r²SCAN+rVV10 gives CdIn2Po4 in I-4 a m* of holes parallel to the (001) plane of 0.36 m₀ and a hole effective mass along c of 0.47 m₀.

r²SCAN+U+rVV10 predicts that Mg2VBr6 in No. 12 has a hole effective mass along b of 4.8 m₀.